gaseous ZrCl(NH2), name: amidochlorozirconium by PBE0-D3(BJ)//ωB97X-D3(BJ) (remark: the singlet is spin-contaminated, so the true gap may differ much; a ground state's spin is unsure) → triplet-to-singlet electronic energy change 0.12 eV
gaseous TiH2, name: titanium dihydride by PBE0-D3(BJ)//ωB97X-D3(BJ) (remark: the singlet is spin-contaminated, so the true gap is probably about twice this) → triplet-to-singlet electronic energy change 0.40 eV
gaseous SbClBr⁻, triplet, anion of: bromochloroantimony by B2GP-PLYP-D3(BJ)//ωB97X-D3(BJ) (remark: a ground state's spin is unsure) → triplet-to-singlet electronic energy change 0.02 eV
gaseous TiCp(OH), name: (cyclopentadienyl)(hydroxo)titanium by ωB97M-V//ωB97X-D3(BJ) (remark: the singlet is spin-contaminated, so the true gap is probably about twice this) → triplet-to-singlet electronic energy change 0.29 eV
gaseous WCp(CO)2⁻, triplet, anion of: dicarbonyl(cyclopentadienyl)tungsten by PBE0-D3(BJ)//ωB97X-D3(BJ) (remark: a ground state's spin is unsure) → triplet-to-singlet electronic energy change 0.01 eV
gaseous MoBr4, name: molybdenum tetrabromide by ωB97M-V//ωB97X-D3(BJ) (remark: the singlet is spin-contaminated, so the true gap is probably about twice this) → triplet-to-singlet electronic energy change 0.32 eV
gaseous WH2Cl3⁻, triplet, anion of: trichlorodihydridotungsten by PBE0-D3(BJ)//ωB97X-D3(BJ) (remark: the singlet is spin-contaminated, so the true gap is probably about twice this) → triplet-to-singlet electronic energy change 0.31 eV
gaseous Rh(hfac), name: (hexafluoroacetylacetonato)rhodium by ωB97M-V//ωB97X-D3(BJ) (remark: the singlet is spin-contaminated, so the true gap may differ much; a ground state's spin is unsure) → triplet-to-singlet electronic energy change 0.04 eV
gaseous PtF6, name: platinum hexafluoride by ωB97M-V//ωB97X-D3(BJ) (remark: the singlet is spin-contaminated, so the true gap is probably about twice this) → triplet-to-singlet electronic energy change 0.19 eV
gaseous WSF⁺, triplet, cation of: fluorosulfidotungsten by PBE0-D3(BJ)//ωB97X-D3(BJ) (remark: the singlet is spin-contaminated, so the true gap is probably about twice this) → triplet-to-singlet electronic energy change 0.32 eV
gaseous OsMe3⁺, triplet, cation of: trimethylosmium by B2GP-PLYP-D3(BJ)//ωB97X-D3(BJ) (remark: the singlet is spin-contaminated, so the true gap is probably about twice this) → triplet-to-singlet electronic energy change 0.33 eV
gaseous V(SH)3, name: tris(sulfanyl)vanadium by ωB97M-V//ωB97X-D3(BJ) (remark: the singlet is spin-contaminated, so the true gap is probably about twice this) → triplet-to-singlet electronic energy change 0.46 eV
gaseous InO⁺, triplet, in loosely held pieces, cation of: indium monoxide by PBE0-D3(BJ)//ωB97X-D3(BJ) (remark: the singlet is spin-contaminated, so the true gap is probably about twice this) → triplet-to-singlet electronic energy change 0.46 eV
gaseous RhF(NH2)⁺, triplet, cation of: amidofluororhodium by ωB97M-V//ωB97X-D3(BJ) (remark: the singlet is spin-contaminated, so the true gap may differ much; a ground state's spin is unsure) → triplet-to-singlet electronic energy change 0.05 eV
gaseous Ir(OMe), name: methoxoiridium by B2GP-PLYP-D3(BJ)//ωB97X-D3(BJ) (remark: the singlet is spin-contaminated, so the true gap is probably about twice this) → triplet-to-singlet electronic energy change 0.28 eV
gaseous SiH⁻, triplet, anion of: silylidyne radical by PBE0-D3(BJ)//ωB97X-D3(BJ) (remark: the singlet is spin-contaminated, so the true gap is probably about twice this) → triplet-to-singlet electronic energy change 0.22 eV